DFT results

We ran harmonic free energies on optB88-vdW//rev-vdW-DF2 on the PF3(ads) layer on MoSi2(110) (tetragonal phase, Mo/Si-term.) (in-plane cell area 1.25 nm²) (remark: not checked against measurements; rough, and ignores reactions; a lower bound, as no denser layer was counted) and found that its equilibrium surface density of the adlayer, 200 °C, 10 Pa PF3 is 5.6 per nm².

We ran harmonic free energies on r2SCAN+rVV10//rev-vdW-DF2 on adsorbed layer of O atoms on Si-terminated Mo5Si3(110) (in-plane cell area 1.01 nm²) (remark: not checked against measurements; rough, and ignores reactions; a lower bound, as no denser layer was counted) and found that its equilibrium surface density of the adlayer, 200 °C, 10 Pa O2 is 23.9 per nm², its equilibrium surface density of the adlayer, 300 °C, 10 Pa O2 is 23.9 per nm² and its equilibrium surface density of the adlayer, 400 °C, 10 Pa O2 is 23.9 per nm².